DFT results

When the aqueous cleavage of the Al-O bond of Al(OH)2(H2O)-OSi(OH)3 (a cluster model of a silicate of Al) by water (helped by NH3) (3 further explicit waters, etchant at 1 mol/L, hydrolysis) is calculated with PBE0-D3(BJ)/SMD//B3LYP-D4 (remark: this method missed its lab check; includes the metal's uptake of water; the metal may hold too few waters; forms with a further bridge, which can be much lower, were left out), the Gibbs energy of the reactant complex relative to the separated reactants (25 °C) is -49.7 kJ/mol, the Gibbs energy of the transition state relative to the separated reactants (Al-O breaks, 25 °C) is 33.6 kJ/mol and the Gibbs energy of the product complex relative to the separated reactants (25 °C) is -36.4 kJ/mol.

We ran r²SCAN+rVV10 on the reaction Ru(acac)2(CO)2 → Ru(acac)2(CO)* + CO* (Ru(acac)2(CO)2 = bis(acetylacetonato)dicarbonylruthenium) on clean ruthenium (0001) surface (1.57 nm² cell) (remark: this method missed its lab check on barriers; the adsorbed molecule has a nearly broken bond) and found that its activation barrier (from the adsorbed state) is 0.50 eV.

When AcBbA BcCaB-stacked bilayer In2S3 (α-In2Se3 structure) with the tetrahedral sides facing each other (sites lettered from the bottom, anions in capitals, doped by two symmetric gates, carriers at 300 K, atoms held fixed, steps are vacuum above minus below, each extrapolated to the plane midway between the outermost atoms) is calculated with LDA (remark: the same calculation in r2SCAN+rVV10 missed its lab check), the electrostatic potential step with 3×10¹³ holes per cm² is 2.0 mV, the electrostatic potential step with 1×10¹³ holes per cm² is 3.2 mV, the electrostatic potential step with 0.3×10¹³ holes per cm² is 5.4 mV, the electrostatic potential step with no carriers is 9.2 mV, the electrostatic potential step with 0.3×10¹³ electrons per cm² is 7.6 mV and the electrostatic potential step with 1×10¹³ electrons per cm² is 4.3 mV.

We ran LDA on r²SCAN+rVV10 geometries on an orthorhombic (Pca2_1) Hf0.5Zr0.5O2(001) ferroelectric capacitor with Mo(110) electrodes at zero bias (8 cation planes thick, ordered alloy, bcc Mo strained to fit the film, abrupt single-domain model, polarization counted from cubic fluorite, with 1/2 O added for each outermost cation at its top interface, polarized toward the top interface) (remark: not checked against measurements) and found that its shift of the top interface's electron barrier from the stoichiometric interface's is 0.10 eV.

When the aqueous cleavage of the Si-N bond of Si(OPO(OH)2)(OH)2-NHSiH3 (a cluster model of nitride in phosphoric acid) by OH⁻ (3 further explicit waters, etchant at 1 mol/L, associative path) is calculated with ωB97M-V/C-PCM//B3LYP-D4 (remark: this method missed its lab check; the change with temperature is unreliable; ωB97M-V's Si-N barriers are far below those from measured etch rates), the log10 of the Eyring rate per bond in s⁻¹ (80 °C, 1 mol/L of etchant) is 2.0.

When Cr_Si in low quartz (silicon dioxide) (charge 0, spin 1, about C2 symmetry, nucleus: O with 1 Si at 1.62 Å and 1 Cr at 1.74 Å, 1.74 Å from the atom with the most spin, mean of 2 alike, the lower in isotropic coupling's size of 2 such) is calculated with PBEsol on HSE06 geometries, the isotropic ¹⁷O hyperfine coupling a is 1.83 MHz, the axial ¹⁷O hyperfine coupling b (A∥ = a + 2b) is 3.33 MHz, the quadrupole coupling eQVzz/h of ¹⁷O is -4.13 MHz and the net spin on the atom (in its Voronoi cell) is 0.063 electrons.

When an O vacancy near the interface of amorphous HfO2 on amorphous In3GaZn2O8 (4.3 Å into the amorphous HfO2 from interface 2, at a site bonded to 3 Hf, Fermi level at the VBM of amorphous In3GaZn2O8, against O2 molecules) is calculated with r2SCAN (remark: one site in one model; a lower structure may be missing; not checked against measurements), the formation energy (charge +2) is -0.18 eV.

When fcc Rh(100) under a thin melt-quenched TiN layer (layer of 43 atoms per nm², mean of 2 samples, 116 Å² surface cell) is calculated with r2SCAN (remark: a learned potential made the layer), the mean Rh-N bond length between added atoms and the substrate is 2.09 Å and the mean Rh-Ti bond length between added atoms and the substrate is 2.77 Å.

We ran r²SCAN+rVV10 on the reaction O-H* + Ru(EtCp)2 → O-Ru(EtCp)* + EtCpH (Ru(EtCp)2 = bis(ethylcyclopentadienyl)ruthenium) at a full inhibitor layer of trimethoxy(propyl)silane (bound by Si(nPr)(OMe)3 + H* → SiC5H13O2* + CH4O; 2.3 per nm²), less one molecule per cell, on hydroxylated monoclinic ZrO2(-111) with 4.5 bridging OH nm⁻² (1.33 nm² cell) and found that its Bader charge of the reacting H atom at the transition state is 0.41 e, its Bader charge of the reacting Ru atom at the transition state is 0.86 e and its Bader charge of the reacting C atom at the transition state is -0.18 e.

We ran HSE06//r²SCAN+rVV10 on the removal of one surface atom as SiCl4(g) on originally adsorbate-free Si(100) with buckled dimer rows in p(2×2) order, with 8.5 Cl nm⁻² added by adsorption (1.18 nm² cell) (remark: not checked against measurements; a rebuilt layer, which a real surface needn't reach; an upper bound) and found that its removal energy (at the easiest site found, with any ligands taken from the surface) is 1.52 eV.

We ran RPBE on oxygen vacancy near the a-Al2O3/a-In3GaZn2O8 interface (6.6 Å into the amorphous In3GaZn2O8 from interface 2, total charge 0, reaction: the O vacancy + H2 → 2 H on its cations) (remark: one path at one site in one model; the H2 is bound to the site; an end point may not be fully relaxed; not checked against measurements) and found that its energy of the final state relative to the neutral site alone and H2 in the gas is 1.36 eV.

We ran HSE06 on Ir_Ga in gallium(III) nitride (charge +2) (remark: from a small supercell, whose images affect the defect strongly) and found that its distance from Ir to N (the 3 nearest N) is 1.93 Å, its stretching force constant between Ir and N (the 3 nearest N) is 13.6 eV/Å², its distance from Ir to N (the 4th nearest N) is 1.97 Å and its stretching force constant between Ir and N (the 4th nearest N) is 11.8 eV/Å².

When parallel-stacked 3-layer WS2 with an AbA BcB AbA sequence (sites lettered from the bottom, anions in capitals, doped by two symmetric gates, carriers at 300 K, atoms held fixed) is calculated with rev-vdW-DF2 (remark: not checked against measurements), the share of the carriers on layer 1 from the bottom with 0.3×10¹³ holes per cm² is 0.20, the share of the carriers on layer 2 from the bottom with 0.3×10¹³ holes per cm² is 0.60, the share of the carriers on layer 3 from the bottom with 0.3×10¹³ holes per cm² is 0.20, the share of the carriers on layer 1 from the bottom with 0.3×10¹³ electrons per cm² is 0.31, the share of the carriers on layer 2 from the bottom with 0.3×10¹³ electrons per cm² is 0.38 and the share of the carriers on layer 3 from the bottom with 0.3×10¹³ electrons per cm² is 0.31.

When the gas-phase bond fission of CoS2 yielding CoS + S is calculated with ωB97M-V//ωB97X-D3(BJ) (remark: not checked against measurements; a ground state's spin is unsure), the bond dissociation energy at 0 K is 2.56 eV.

When the gas-phase reaction PtCpMe3 → PtCpMe2 + Me is calculated with a collision-limit estimate on ωB97M-V//PBE0-D3(BJ) (remark: not checked against measurements), the log10 of an upper bound on the high-pressure rate constant in s⁻¹ (200 °C) is -5.1, the log10 of an upper bound on the high-pressure rate constant in s⁻¹ (300 °C) is -0.9 and the log10 of an upper bound on the high-pressure rate constant in s⁻¹ (400 °C) is 2.0.

When a freestanding Hf0.5Zr0.5O2 membrane with (100) faces and 6 cation layers, derived from the monoclinic P21/c polymorph (Hf and Zr in alternate planes, 1×2 cell, bare) is calculated with one-shot HSE06 on r²SCAN+rVV10 orbitals and geometries (remark: this method missed its lab check; the k-mesh can miss a band edge), the ionisation energy (from the bulk band edge, mean of both faces) is 8.57 eV.